Computed values

Calculations on the breaking of the Si-O bond of Si(OH)₂-O by H₃PO₄ under aqueous conditions in strained SiO₂ modeled as the cyclic cluster Si(OH)₂O(SiH₂O)₂ (with 3 extra explicit water molecules and 1 M etchant, via an associative route) with r²SCAN-D4/SMD//B3LYP-D4 (remark: this method missed its lab check) yield a ΔG_PC relative to isolated reactants (T = 25 °C) of 0.9 kJ mol⁻¹. With PBE0-D3(BJ)/SMD//B3LYP-D4, we obtain for the aqueous cleavage of the Si-H bond of Si-H at a corner of a ten-atom cage cut from silicon and capped with H, as on a (111) face (a cluster model of silicon) by HF2⁻ (3 further explicit waters, etchant at 1 mol/L, associative path) (remark: this method missed its lab check) a Gibbs energy of activation at 25 °C taken as the largest increase from the reactants or any preceding minimum of 121.0 kJ mol⁻¹ and a per-bond log10 TST rate (rate in s⁻¹) for 1 M etchant at T = 25 °C of -8.4. With ωB97M-V//ωB97X-D3(BJ), we obtain for the splitting of a free NbCl₅(AsH₃) molecule into neutral NbCl₄(AsH₃) and Cl fragments (remark: not checked against measurements) a bond cleavage energy at 0 K of 2.76 eV. With HSE, we obtain for interstitial N in wurtzite GaN [P63mc] (charge 0, spin 1/2, about Cs symmetry, nucleus: Ga with 4 N at 1.89 to 1.94 Å, 2.63 Å from the atom with the most spin, mean of 2 alike) (remark: the isotropic part lacks core polarization) a principal value of A(⁶⁹Ga) closest to zero of 177 MHz, an intermediate-magnitude principal value of the ⁶⁹Ga hyperfine tensor of 178 MHz and a ⁶⁹Ga principal hyperfine coupling constant (largest in magnitude) of 243 MHz. Calculations on tetrakis(dimethylamido)zirconium adsorbed on a full inhibitor layer of bis(dimethylamino)dimethylsilane (bound by SiMe2(NMe2)2 + H* → SiC4H12N* + C2H7N; 2.3 per nm²), less one molecule per cell, on hydroxylated m-ZrO₂(1̄11), bridging OH coverage 4.5 nm⁻² (1.33 nm² supercell, gas pressure 10 Pa) with transition-state theory on HSE06-D3(BJ)//r²SCAN+rVV10 (remark: not checked against measurements; with estimated vibrations) yield a log10 of the equilibrium fractional coverage by the intact molecule at 250 °C, ignoring reactions of -1.0. With r²SCAN, we obtain for cleavage through a sheet of C on Si sites in the (111) plane of Si [Fd-3m] (1.95 C per nm² or 1 per 4 primitive cells of the plane, neutral cell, cut between atomic planes 2.36 Å apart) (remark: on a k-mesh that may miss the band edges) a calculated E_g (rigid opening δ = 0.25 Å) of 0.49 eV, a calculated E_g (rigid opening δ = 0.45 Å) of 0.51 eV, a calculated E_g (rigid opening δ = 0.56 Å) of 0.48 eV, a calculated E_g (rigid opening δ = 0.65 Å) of 0.42 eV, a calculated E_g (rigid opening δ = 0.9 Å) of 0.24 eV and a calculated E_g (rigid opening δ = 1.4 Å) of 0.14 eV. Calculations on the S_Si defect 2.5 Å beneath the Ni/Si-terminated (111) surface of NiSi (indices refer to a cell with b < a < c) with rev-vdW-DF2 yield a S z-coordinate relative to the top atoms of the clean slab (positive towards vacuum) of -2.49 Å, a S displacement from the ideal lattice site of 0.06 Å, a shortest S–Ni distance of 2.19 Å, a partial charge on S from Bader analysis of -0.53 e and a maximum host-atom displacement of 0.11 Å. Calculations on an O atom (bonded to 2 Ga and 1 Zn at 1.84 to 2.03 Å) in melt-quenched amorphous InGaZnO₄ (quench rate 270 K/ps) (quenched sample no. 6, free of defects) with LAK on r²SCAN geometries (remark: such values missed their lab check; a learned potential made the glass) yield a ¹⁷O quadrupole coupling constant (C_Q) of 4.98 MHz. With transition-state theory on ωB97M-V//r²SCAN+rVV10, we obtain for methoxo(methyl)bis(methylcyclopentadienyl)hafnium adsorbed on a full inhibitor layer of trimethoxy(propyl)silane (bound by Si(nPr)(OMe)3 + H* → SiC5H13O2* + CH4O; 2.8 per nm²), less one molecule per cell, on amorphous SiO2 with 4.1 OH per nm² (1.45 nm² cell) (remark: not checked against measurements; one patch of a glass that a learned potential made; the slab has a lower form; with estimated vibrations) a k_B T² d ln k_des/dT for molecular desorption at 250 °C of 0.91 eV, a log10 of the molecular desorption rate constant in s⁻¹ at 150 °C of 7.8, a log10 of the molecular desorption rate constant in s⁻¹ at 250 °C of 10.0 and a log10 of the molecular desorption rate constant in s⁻¹ at 350 °C of 11.4. Calculations on AlMe2Cl adsorbed on amorphous Si3N4 with 4.3 NH2 and 4.3 NH per nm² (adsorbed as the whole molecule, 0.86 per square nanometre) with HSE06-D3//r²SCAN+rVV10 (remark: not checked against measurements; one small patch, and a learned potential made the glass; the surface is metastable, as it has a lower form) yield an adsorption energy relative to ½ [AlMe2Cl]2 of -1.43 eV. With ωB97M-V/C-PCM//B3LYP-D4, we obtain for the aqueous cleavage of the Si-O bond of Si(OSi(OH)3)(OH)2-OSi(OH)3 (a cluster model of SiO2) by water (3 further explicit waters, in pure water, associative path) (remark: this method missed its lab check; in ωB97M-V/SMD it lies below a neighboring minimum, so is no barrier from that side) a Gibbs energy change at 25 °C on going from the separated reactants to transition state 1 (Si-O formation accompanied by 2 H transfers) of 80.7 kJ mol⁻¹ and a G(TS2) − G(separated reactants) for H transfer at 25 °C of 76.8 kJ mol⁻¹. With r²SCAN+rVV10, we obtain for pseudomorphic Au/Rh(111) (remark: this method missed its lab check on wetting; the slab's magnetism may be an artefact) a differential formation energy per atom of monolayer 1, unstrained bulk metal reference (wetting if negative) of -0.29 eV, a differential formation energy per atom of monolayer 2 (reference: unstrained bulk metal) of 0.08 eV, a differential formation energy per atom of monolayer 3 (reference: unstrained bulk metal) of 0.16 eV, an areal energy cost of depositing the first monolayer from the bulk metal (negative if favorable) of -0.74 J/m², an E_b(1 ML) = (E_slab + N E_atom − E_ML/slab)/N of 4.11 eV and a first-monolayer subsurface energy relative to the surface overlayer, per atom (negative if burial is favoured) of 0.85 eV.